Simulation summary

compound, symmetry, case, theory, remark, result
Ag4CoCu8Ni3, P3m1, -, DFT (PBEsol), -, DOS within ~0.4 eV of E_F 0.700 states/eV per atom; spin polarisation in the vicinity of the Fermi level -39.07 %; largest local magnetic moment (spin contribution) 1.689 μB; excess enthalpy over a mechanical mixture of P3m1 CoAgCu2 and P3m1 NiAgCu2 7.064 meV per atom
CaCuP, P63/mmc, "Si substituting for P, 1 in 8", DFT (r2SCAN), -, DOS within ~0.4 eV of E_F 0.133 states/eV per atom
L10 IrV, P4/mmm, "neutral B at an interstitial site (B_i), biaxially strained by +0.75% in the (001) plane, cell of 32 atoms", DFT (LDA), -, DOS within ~0.4 eV of E_F 0.922 states/eV per atom
Ga2NP, R3m, "neutral N antisite on the P site (N_P), 28-atom supercell", DFT (PBEsol), -, DOS within ~0.4 eV of E_F 0.056 states/eV per atom
AlSnZr6, Pm-3, "Ge incorporated on the Al sublattice (Ge_Al), 1/4 substitution", DFT (r2SCAN), -, DOS within ~0.4 eV of E_F 1.157 states/eV per atom
Co3Fe2Ni3, P-4m2, -, revPBE, -, DOS within ~0.4 eV of E_F 0.852 states/eV per atom; spin polarisation in the vicinity of the Fermi level -57.73 %; largest local magnetic moment (spin contribution) 2.797 μB
MoS4V, P-6m2, -, DFT (LDA), -, DOS within ~0.4 eV of E_F 0.402 states/eV per atom; largest local magnetic moment (spin contribution) 0.000 μB
ordered Zr2In0.5Ga0.5, P-6m2, -, DFT (r2SCAN), -, DOS within ~0.4 eV of E_F 0.878 states/eV per atom
CaMnSi, P4/nmm, "neutral Si-on-Mn antisite, 24-atom cell", r²SCAN+rVV10, -, DOS within ~0.4 eV of E_F 0.573 states/eV per atom; spin polarisation in the vicinity of the Fermi level -24.55 %; total spin magnetic moment of the cell 18.8 μB; largest local magnetic moment (spin contribution) 3.303 μB
MoNbSSe3, P3m1, -, DFT (PBE), doubtful, DOS within ~0.4 eV of E_F 0.411 states/eV per atom
As2Pd2Sr, I4/mmm, -, DFT (PBEsol), -, DOS within ~0.4 eV of E_F 0.429 states/eV per atom
beta-elemental tin, -, -, revPBE, -, DOS within ~0.4 eV of E_F 0.468 states/eV per atom
ordered Ge2.5Si0.5C, P3m1, "neutral Ge monovacancy (V_Ge) (next to 3 Ge and 1 Si), 32-atom supercell", DFT (r2SCAN), -, DOS within ~0.4 eV of E_F 0.140 states/eV per atom
HfTi3Si8, Amm2, "In substituting for Si (next to 2 Hf, 6 Si and 4 Ti), 12.5% In", DFT (LDA), -, DOS within ~0.4 eV of E_F 0.318 states/eV per atom
SSe3TaW, P3m1, "neutral Se antisite on the W site (Se_W), 24-atom supercell", r²SCAN+D3(BJ), "doubtful: the cells may differ in a second way, such as a distortion that only some of them made, so their differences needn't come from the stated change", DOS within ~0.4 eV of E_F 0.435 states/eV per atom
Au3Pt5, I4/mmm, "Ag incorporated on the Au sublattice (Ag_Au) (next to 4 Au and 8 Pt), 1/12 substitution", DFT (r2SCAN), -, DOS within ~0.4 eV of E_F 0.814 states/eV per atom
theta-CuGa2, P4/mmm, "neutral Cu monovacancy (V_Cu), 24-atom supercell", DFT (r2SCAN), -, DOS within ~0.4 eV of E_F 0.278 states/eV per atom
CNTaW, Pmm2, -, DFT (r2SCAN), -, DOS within ~0.4 eV of E_F 0.080 states/eV per atom
ordered Sn0.5Ge0.5, P3m1, "neutral Sn monovacancy (V_Sn) (site 2 of 4), 32-atom supercell", DFT (r2SCAN), -, DOS within ~0.4 eV of E_F 0.279 states/eV per atom
ordered FeS0.5Te0.375Se0.125, -, 2D sheet, DFT (PBEsol), -, DOS within ~0.4 eV of E_F 0.703 states/eV per atom
ordered TiTa0.5Nb0.5Ru2, R-3m, -, DFT (LDA), -, DOS within ~0.4 eV of E_F 1.170 states/eV per atom
CsCl-type MnNi, -, -, DFT (r2SCAN), -, DOS within ~0.4 eV of E_F 0.527 states/eV per atom; spin polarisation in the vicinity of the Fermi level -41.29 %; largest local magnetic moment (spin contribution) 3.684 μB
Ba5Si3, P4/ncc, -, DFT (PBE), -, DOS within ~0.4 eV of E_F 0.645 states/eV per atom
CMoNNb, R3m, "O incorporated on the N sublattice (O_N), 14.3% O substitution", DFT (PBE), -, DOS within ~0.4 eV of E_F 0.403 states/eV per atom